Calculated properties

We ran hybrid DFT (HSE06) on W₅NbTa₂ in I4/mmm, tetragonal (remark: doubtful: it includes the strain energy of another functional's geometry) and found that its formation energy is -0.1 eV/atom.
We ran MACE-MPA-0 (machine-learned potential) on BiIrO₄ in P2₁/c, monoclinic and found that its formation energy is -1.1 eV/atom.
We ran DFT-PBEsol on MoIr3 in P63/mmc and found that its formation energy is -0.4 eV/atom.
We ran BEEF-vdW on MnWTa₂ in Pmma, orthorhombic (remark: doubtful: it includes the strain energy of another functional's geometry) and found that its formation energy is -0.1 eV/atom.
We ran OFR2 on Ba2NF in R-3m (remark: doubtful: it includes the strain energy of another functional's geometry) and found that its formation energy is -1.9 eV/atom.
When Hg₂BeTe₃ in Cmc2₁, orthorhombic is calculated with DFT (r2SCAN), the formation energy is -0.3 eV/atom.
We ran DFT (LDA) on Ga₃V in I4/mmm, tetragonal (remark: doubtful: it includes the strain energy of another functional's geometry) and found that its formation energy is -0.2 eV/atom.
When GaCuTi in P6̄2m, hexagonal is calculated with r2SCAN+SOC, the formation energy is -0.3 eV/atom.
We ran r2SCAN+D3(BJ) on a free-standing 2D crystal of Ti₂HfSe₆ in P3̄1m, trigonal (layer count 1) and found that its formation energy is -1.3 eV/atom.
We ran DFT (r2SCAN) on PbI₂ (lead iodide) in P3m1, trigonal (remark: doubtful: it includes the strain energy of another functional's geometry) and found that its formation energy is -0.9 eV/atom. Experimentally, PbI2 (P-3m1) has a formation enthalpy of -175.48 kJ/mol (298 K).
We ran r2SCAN+SOC on Ti₃Se in I4̄, tetragonal and found that its formation energy is -0.7 eV/atom.
When ordered Mo₀.₂₅W₀.₇₅Pt₂ in Immm, orthorhombic is calculated with DFT (r2SCAN), the formation energy is -0.2 eV/atom.
We ran DFT (r2SCAN) on SnNb₂ in I4/mmm, tetragonal and found that its formation energy is -0.2 eV/atom.
When ordered Hf₂.₅Zr₀.₅PAs in Amm2, orthorhombic is calculated with MS0 (remark: doubtful: it includes the strain energy of another functional's geometry), the formation energy is -0.8 eV/atom.
We ran BEEF-vdW on TiWCo4Ru2Al4 in Pmm2 (remark: doubtful: it includes the strain energy of another functional's geometry) and found that its formation energy is -0.5 eV/atom.
When MoTi₅ in P1̄, triclinic is calculated with r2SCAN+SOC, the formation energy is 0.0 eV/atom.